a (010)-oriented In3SbTe2 surface [Immm] was studied in r2SCAN+rVV10, where its work function Φ equals 4.35 eV.
Within r2SCAN, from the optical spectrum, NaBi3 [Cmmm] is found to have an intraband plasma energy ħω_p of 3.64 eV.
Li3Pd4Be16Al [I-42m] was studied in phonons alone in r2SCAN, at 300 K, where its r2SCAN electron mean free path at room temperature, including any spin-orbit correction equals 14.0 nm and its phonon-limited electrical resistivity at room temperature equals 14.91 micro-ohm cm.
Within r2SCAN+rVV10, Sn2Te3 [R-3m] is found to have a net magnetic moment μ of 0.00 μ_B/atom.